DFT results

Within PBE, AgAlB₄C₄ (space group P2/m) is found to have a shortest distance from C to its first shell of neighbours of 1.545 Å and a longest distance from C to its first shell of neighbours of 1.641 Å.
TaNbCN (space group Cm) was studied in PBEsol, where its shortest distance from C to its first shell of neighbours equals 2.171 Å and its longest distance from C to its first shell of neighbours equals 2.236 Å.
Within PBE, C₅Mo₄Ti₄ (space group Cm) is found to have a shortest distance from C to its first shell of neighbours of 2.076 Å and a longest distance from C to its first shell of neighbours of 2.172 Å.
Within LDA, CHfNZr (space group Cm) is found to have a shortest distance from C to its first shell of neighbours of 2.244 Å and a longest distance from C to its first shell of neighbours of 2.283 Å.
C₅Ta₃Zr₂ (space group C2/m) was studied in PBEsol, where its shortest distance from C to its first shell of neighbours equals 2.219 Å and its longest distance from C to its first shell of neighbours equals 2.314 Å.
C₅Mo₆ (space group C2/m) was studied in PBE, where its shortest distance from C to its first shell of neighbours equals 1.995 Å and its longest distance from C to its first shell of neighbours equals 2.236 Å.
Within PBE, CGe₃Si₂Sn₂ (space group Cm) is found to have a shortest distance from C to its first shell of neighbours of 2.066 Å and a longest distance from C to its first shell of neighbours of 2.312 Å.
Within PBE, C₂Hf₅N₃ (space group C2/m) is found to have a shortest distance from C to its first shell of neighbours of 2.269 Å and a longest distance from C to its first shell of neighbours of 2.289 Å.
CGe₂O₆ (space group C2) was studied in PBEsol, where its shortest distance from C to its first shell of neighbours equals 1.396 Å and its longest distance from C to its first shell of neighbours equals 1.397 Å.